DFT results

BH3 adsorbed on Ir(111) precovered with 1.9 hfac per nm², 1.61 nm² cell, hfac: hexafluoroacetylacetonate; r²SCAN+rVV10//rev-vdW-DF2 (remark: the same calculation in rev-vdW-DF2 missed its lab check on clean surfaces); adsorption energy (negative if bound): -3.14 eV
gallium(III) nitride (GaN), V_Ga-Mn_Ga associate, charge +2, spin 5/2, about Cs symmetry, nucleus: Ga with 4 N at 1.93 to 1.95 Å, 5.17 Å from the atom with the most spin; DD-PBE0 on HSE06 geometries (remark: a state with opposed spins is lower; the ground state is unsure); quadrupole coupling eQVzz/h of ⁶⁹Ga: 11.0 MHz; net spin on the atom (in its Voronoi cell): -0.004 electrons